Simulation summary

Q: What does DFT-PBEsol give for BiCaAsO6 in P312?
A: The average electron effective mass is 0.41 mₑ.

Task: estimate the r2SCAN-L result for Cd2PbS3 in C2/c.
Answer: hole effective mass (harmonic mean over directions) 0.364 mₑ

Q: What does vdW-DF2 give for NiZn2Cu3Na3O6 in P31m?
A: The near-Fermi-level density of states (DOS, window half-width ≈ 0.4 eV) is 0.406 states/eV per atom, the DOS spin polarization near EF is -44.61 % and the maximum atom-resolved spin moment is 1.301 μB.

Q: What does DFT-PBEsol give for Sc2IrAgAl4 in Amm2?
A: The E_f is -0.62 eV atom⁻¹.

Task: estimate the optB88-vdW result for Y2La2O4I3Br in I4mm.
Answer: V/N 24.7 A^3/atom

Task: estimate the RPA@r2SCAN result for SnZr4C2Se in P-6m2.
Answer: E_f -1.14 eV atom⁻¹

Task: estimate the PET-MAD-S 1.6 (machine-learned potential) result for Cd3Hg2Se5 in R3m.
Answer: V/N 29.2 A^3/atom

Q: What does DFT-PBEsol give for Ag3HfH7 in Fmm2?
A: The average electron effective mass is 0.42 mₑ.